Computed values

Compound  Symmetry  System  Method  Remark  Result
ReNbS4  No. 160  lattice parameters set to ReVS4 values  PBEsol+DMFT  -  largest local d moment surviving at long times in the paramagnet 0.119 Bohr magnetons; largest instantaneous d-shell moment m_inst 1.686 Bohr magnetons; quasi-particle mass in units of the bare band mass 1.016
Ti4InN2S  No. 187  +1.2% biaxial strain parallel to (11-20)  PBEsol+DMFT  -  largest local d moment surviving at long times in the paramagnet 0.131 Bohr magnetons; largest instantaneous d-shell moment m_inst 1.554 Bohr magnetons; quasi-particle mass in units of the bare band mass 1.205
HMnOBr  No. 26  lattice parameters set to HMnOCl values  PBEsol+DMFT  -  largest local d moment surviving at long times in the paramagnet 4.855 Bohr magnetons; largest instantaneous d-shell moment m_inst 4.869 Bohr magnetons
nickel(II) bromide (NiBr2)  No. 205  -  PBEsol+DMFT  not the ground state  largest local d moment surviving at long times in the paramagnet 1.849 Bohr magnetons; largest instantaneous d-shell moment m_inst 1.893 Bohr magnetons
Ni7Mg  No. 225  -  PBEsol+DMFT  -  largest local d moment surviving at long times in the paramagnet 0.263 Bohr magnetons; largest instantaneous d-shell moment m_inst 1.029 Bohr magnetons; quasi-particle mass in units of the bare band mass 2.141
Sm2MnIr2  No. 12  -  PBEsol+DMFT  -  largest local d moment surviving at long times in the paramagnet 3.411 Bohr magnetons; largest instantaneous d-shell moment m_inst 3.602 Bohr magnetons
TiPt2S3Se3  No. 146  lattice parameters set to TiSn2S3Se3 values  PBEsol+DMFT  -  largest local d moment surviving at long times in the paramagnet 0.062 Bohr magnetons; largest instantaneous d-shell moment m_inst 1.426 Bohr magnetons
PtPdCo3  Imm2  -  PBEsol+DMFT  -  largest local d moment surviving at long times in the paramagnet 1.303 Bohr magnetons; largest instantaneous d-shell moment m_inst 1.792 Bohr magnetons; quasi-particle mass in units of the bare band mass 2.904